Computed values

At the r2SCAN level, an O atom (bonded to 1 Ga and 3 Zn; 3.27 Å from the defect) at an O vacancy holding two H (charge +2; as one H on metal and a hydroxyl; the missing O was bonded to 2 Ga and 1 Zn; nearest metals Ga at 1.9 Å, Ga at 1.9 Å, Ga at 2.9 Å, Zn at 3.0 Å and Zn at 3.3 Å) in amorphous gallium-zinc oxide (1:2 Ga:Zn) (remark: not checked against measurements; a learned potential made the glass; without the cell's charged background, about 0.2 eV higher per unit of positive charge; with the core hole its sign may differ) shows an O 1s binding energy shift without final-state effects, relative to the O average in the defect-free film of 0.04 eV and an O 1s binding energy shift in the initial-state approximation, relative to the same atom without the defect of -0.21 eV. At the PBEsol level, the band of the Si-O stretch of O bonded to Hf and Si (mixed with the Hf-O stretch of O bonded to Hf and Si; one mode per cell) at the reacting site before the step O-HfCl3* + tBuOH → O-HfCl2(OtBu)* + HCl (earlier: HfCl4 binds at O-H and loses Cl as HCl) on α-cristobalite SiO2(101) with a single-silanol density of 4.9 nm⁻² (1.6 nm² cell) (remark: such values missed their lab check in r2SCAN+rVV10) shows a harmonic vibrational frequency of 1009 1/cm. According to PBEsol on rescaled r2SCAN geometries, (10-10) cleavage through a layer of substitutional Sb on N sites in AlN (space group No. 186) (wurtzite structure, 1.62 Sb per nm² or 1 per 4 primitive cells of the plane, neutral cell, cut between atomic planes 1.79 Å apart, with Al and N outermost on both sides) (remark: not checked against measurements; may depend on the slab's thickness) has a change in relaxed work of separation per Sb atom (bulk-to-surface segregation energy, negative if embrittling) of -6.24 eV, a relative change in relaxed work of separation with respect to the pure crystal of -34.3 % and an ideal work of separation to form two relaxed surfaces of 3.08 J/m². At the PBEsol level, a single Ru adatom at an A step (with a square microfacet), with W in every third site of its edge, of Ru(0001) (remark: the added element's arrangement is assumed) shows a shortest distance to an W atom at the bottom of the step of 2.49 Å, a Bader charge at the foot of the step of -0.16 e and an absolute Hirshfeld spin magnetic moment at the base of the step of 0.00 Bohr magnetons. At the HSE06 level, O on N's site with added H near the interface of Al2SiO5 on GaN(0001) (4.1 Å into the GaN from interface 1, the Ga face, (0001), of GaN against Al2SiO5) (remark: one site in one model; not checked against measurements) shows an Eb (positive = bound) vs. H_i at 5.1 Å depth in GaN, EF = E_CBM of GaN of 1.01 eV. According to r2SCAN, an O atom (bonded to 2 In and 1 Ga; 2.88 Å from the defect) at an O vacancy (charge 0; the missing O was bonded to 1 In and 2 Ga; nearest metals Ga at 1.4 Å, In at 1.9 Å, Ga at 2.2 Å, In at 3.6 Å and Ga at 3.7 Å) in amorphous indium-gallium oxide (1:1 In:Ga) (remark: such values missed their lab check; a learned potential made the glass) has a ¹⁷O quadrupole coupling constant (C_Q) of 5.69 MHz and an asymmetry parameter η of the electric field gradient tensor of 0.20. According to PBEsol + non-self-consistent spin-orbit coupling on rescaled r2SCAN geometries, a freestanding 1.41-nm-thick (100)-oriented thin film of Mo3Si (space group No. 223) (11 atomic layers, both faces Mo/Si-terminated, 300 K, current along the more conductive in-plane <100> axis) (remark: not checked against measurements) has a conductance per unit width in the ballistic limit (Fermi energy shifted by -0.2 eV) of 11.0 G₀/nm, a conductance per unit width in the ballistic limit (Fermi energy shifted by -0.1 eV) of 12.4 G₀/nm, a conductance per unit width in the ballistic limit (Fermi energy shifted by +0.1 eV) of 13.0 G₀/nm and a conductance per unit width in the ballistic limit (Fermi energy shifted by +0.2 eV) of 12.8 G₀/nm. At the r2SCAN level, an In atom (with a share of the trapped electrons; neighbours O at 2.15, 2.18, 2.26, 2.28 and 2.41 Å; nearest metal In at 2.98 Å; 2.29 Å from the defect) at an O vacancy holding one H (charge -1; as H on metal; the missing O was bonded to 3 In and 1 Zn; nearest metals In at 1.8 Å, In at 2.2 Å, Zn at 2.2 Å, In at 2.3 Å and Zn at 3.7 Å) in amorphous In-Ga-Zn oxide (In:Ga:Zn = 2:1:2) (remark: such values missed their lab check, which had only other elements; a learned potential made the glass; it may ionize in a larger cell; metals trap two of the electrons, and in HSE06 such forms are almost never as stable as charge +1) shows a QCC C_Q for In-115 of 194 MHz and an asymmetry parameter η of the electric field gradient tensor of 0.23. At the HSE06 level, the point defect Si_{i} in β-SiC (3C polytype, charge +3, spin 1/2, about C3v symmetry) (remark: the cell is far too small for this state) shows a total spin population on the C atoms of 0.22 electrons and a total spin population on the Si atoms of 0.78 electrons. According to r2SCAN+rVV10, the reaction 1/2 F2(g) → F(surface) on initially bare Rh(100), after adsorbing 20.9 F per nm² (1.15 nm² cell) (remark: this method missed its lab check; a rebuilt layer, which a real surface needn't reach; its electronic state is in doubt; r2SCAN+rVV10's magnetism here may be an artefact) has a coverage-averaged reaction energy, 0 → this coverage of -2.55 eV and an average ΔE of reaction over the coverage range from 13.9 per nm² to the present coverage of -2.07 eV. According to harmonic transition-state theory on optB88-vdW//rev-vdW-DF2, N2* → 2 N* on the Al-terminated (10-11) surface of Ni2Al3 (remark: the same calculation in rev-vdW-DF2 missed its lab check on barriers) has a log10 kf(200 °C) in s⁻¹ of 2.1, a log10 kf(300 °C) in s⁻¹ of 4.1, a log10 kf(400 °C) in s⁻¹ of 5.4, a lg(k_rev/s⁻¹) at 300 °C, site-normalised, unit coverages of -22.8 and a log₁₀ of the surface reaction probability per collision from the gas phase at 300 °C of -1.2. At the HISS level, the carbon interstitial (C_i) in the vicinity of the SiO2–4H-SiC(1-100) interface (0.6 Å into the amorphous SiO2 from interface 2, bonded to 1 O + 1 Si at charge +2, bonded to 3 Si at charge -2, Fermi level at the VBM of 4H-SiC, against graphite) (remark: one site in one model; includes a wider rearrangement of the stack; its rebonding leaves an atom further out short of a bond; the defect moves or rebonds away from this site; not checked against measurements) shows an E_f (q = -2) of 11.67 eV. At the RPBE//rev-vdW-DF2 level, decomposition of adsorbed SiH(CH3)3 to adsorbed SiH(CH3)2 and adsorbed CH3 on Mo(110) with 5.3 preadsorbed Br atoms per nm² (1.12 nm² cell) (remark: the layer rearranges into a higher form than its reference, and a lower one may exist; only an estimate, as no saddle converged; it binds differently on the clean surface) shows an ETS(covered) − ETS(clean), both relative to the gas phase of 0.35 eV. According to ωB97M-V/SMD//B3LYP-D4, the aqueous cleavage of the Si-O bond of Si(OH)3-OC(O)CH3 (a cluster model of deposited SiO2) by HF (3 further explicit waters, etchant at 1 mol/L, associative path) (remark: this method missed its lab check; the change with temperature is unreliable) has a Δ‡G at 80 °C (greatest increase from the reactants or any preceding local minimum) of 49.5 kJ mol⁻¹ and a log₁₀(k_TST/s⁻¹) per bond (80 °C, [etchant] = 1 M) of 5.6. At the RPBE level, bulk diffusion of Mg in fcc Ir (remark: the same calculation in r2SCAN missed its lab check) shows a total activation energy for diffusion of 3.97 eV. According to PBEsol, Si substituting for Cu at the Σ5 (310)[001] symmetric tilt grain boundary in fcc Cu (one Si atom per 0.20 nm² of boundary, pulled along its normal at 0 K with the lateral lattice held, 40-site bicrystal 3.6 Å across at its narrowest with boundaries 12 Å apart) (remark: not checked against measurements; too small to tell from the scatter between runs) has a relative difference in ideal tensile strength (segregated minus clean boundary) of -0.9 %.